Task: estimate the r2SCAN on HSE06 geometries result for Co on Ga's site in zinc-blende GaAs (space group F-43m) (charge -1, spin 3/2, about Td symmetry, nucleus: Co with 4 As at 2.42 Å, part of the defect and with the most spin) (remark: not checked against measurements).
Answer: C$_Q$(⁵⁹Co) 0.00 MHz

Q: What does PBEsol on HSE06 geometries give for Co on Ge's site in diamond-cubic Ge (space group Fd-3m) (at the measured lattice, charge -1, spin 1, about C3v symmetry, nucleus: Co with 4 Ge at 2.36 to 2.39 Å, part of the defect and with the most spin) (remark: not checked against measurements; a mean over unlike nuclei or directions; sensitive to the k-mesh; rough, as it's sensitive to the k-mesh)?
A: The C$_Q$(⁵⁹Co) is 31.3 MHz.

Q: What does r2SCAN on HSE06 geometries give for Co$_{Ti}$ in anatase TiO$_2$ (charge +1, spin 1, about Cs symmetry, nucleus: Co with 6 O at 1.77 to 1.94 Å, part of the defect and with the most spin) (remark: not checked against measurements; a lower, rearranged state exists)?
A: The C$_Q$(⁵⁹Co) is -82.5 MHz.